First-principles data

[HSE06] Al4Ni5Zr (1 1 0) surface in No. 123, d_slab = 4.1 Å (remark: doubtful): DOS within ~0.2 eV of EF = 0.454 states/eV per atom